{"compound": "TaBS", "space_group": "R3m", "method": "r2SCAN+rVV10", "density [g/cm³]": 8.91, "energy above competing phases [meV/atom]": -52, "cohesive energy [eV/atom]": 6.96, "states at Fermi level [per eV per atom]": 0.05}
{"compound": "CaPa2As4", "space_group": "Cc", "system": "non-spin-polarized", "method": "DFT-r2SCAN", "density [g/cm³]": 8.26, "cohesive energy [eV/atom]": 4.98}
{"compound": "ScNiB4", "space_group": "Cmmm", "method": "DFT-PBE", "density [g/cm³]": 4.62, "energy above competing phases [meV/atom]": -56, "cohesive energy [eV/atom]": 6.21, "states at Fermi level [per eV per atom]": 0.33}
{"compound": "Mg3Pd", "space_group": "P63/mmc", "method": "DFT-PBE", "density [g/cm³]": 3.76, "energy above competing phases [meV/atom]": 19, "cohesive energy [eV/atom]": 2.46, "states at Fermi level [per eV per atom]": 0.48}